Simulation summary

According to GGA-PBEsol, wurtzite Zn0.67Mg0.33O:La with 12.5% cation-site substitution and 6.25% of cation sites vacant for charge compensation (stress-free, one quasi-random Zn23Mg16La6O48 cell) (remark: not checked against measurements) has an electromechanical coupling kt² of 9.8 %. At the GGA-PBEsol level, wurtzite Al0.67Sc0.33N containing 16.7 at.% yttrium relative to total cations ((0001) film at +2% biaxial strain, one quasi-random Al24Sc16Y8N48 cell) (remark: the same calculation in r2SCAN+rVV10 missed its lab check) shows an electromechanical coupling kt² of 40.3 %. At the DFT-LDA level, wurtzite BeO with Zn on 16.7% of the cation sites (stress-free, one quasi-random Be40Zn8O48 cell) (remark: not checked against measurements) shows an electromechanical coupling kt² of 1.2 %. According to GGA-PBEsol, wurtzite GaN with 16.7% Be and 16.7% Sn on the cation sublattice (stress-free, one quasi-random Ga32Be8Sn8N48 cell) (remark: not checked against measurements) has an electromechanical coupling kt² of 1.9 %. At the GGA-PBEsol level, wurtzite GaN with Mg on 25% of the cation sites and Ti on 25% of the cation sites (stress-free, one quasi-random Ga24Mg12Ti12N48 cell) (remark: not checked against measurements) shows an electromechanical coupling kt² of 6.2 %. At the GGA-PBEsol level, wurtzite GaN with 25% Mg and 8.33% W on the cation sublattice (stress-free, one quasi-random Ga32Mg12W4N48 cell) (remark: not checked against measurements) shows an electromechanical coupling kt² of 3.2 %. According to r2SCAN meta-GGA, wurtzite GaN containing 16.7 at.% yttrium relative to total cations ((0001) film at -3% biaxial strain, one quasi-random Ga40Y8N48 cell) (remark: not checked against measurements) has an electromechanical coupling kt² of 1.1 %. According to r2SCAN+rVV10, wurtzite GaN containing 33.3 at.% gadolinium relative to total cations ((0001) film at +2% biaxial strain, one quasi-random Ga32Gd16N48 cell) (remark: not checked against measurements) has an electromechanical coupling kt² of 10.6 %. At the DFT-LDA level, wurtzite AlN containing 8.33 at.% lutetium relative to total cations ((0001) film at -1% biaxial strain, one quasi-random Al44Lu4N48 cell) (remark: the same calculation in r2SCAN+rVV10 missed its lab check) shows an electromechanical coupling kt² of 7.9 %. According to HSE06 hybrid DFT, wurtzite AlN with 8.33% Be and 8.33% Sn on the cation sublattice (stress-free, one quasi-random Al40Be4Sn4N48 cell) (remark: the same calculation in r2SCAN+rVV10 missed its lab check) has an electromechanical coupling kt² of 7.5 %. According to r2SCAN meta-GGA, wurtzite AlN carrying Be on the cation sublattice at 2.08% site occupancy and O on the anion sublattice at 2.08% site occupancy (stress-free, one quasi-random Al47BeN47O cell) (remark: the same calculation in r2SCAN+rVV10 missed its lab check) has an electromechanical coupling kt² of 6.6 %. According to DFT-LDA, wurtzite GaN:Si with 18.8% cation-site substitution and 6.25% of cation sites vacant for charge compensation (stress-free, one quasi-random Ga36Si9N48 cell) (remark: not checked against measurements) has an electromechanical coupling kt² of 2.1 %.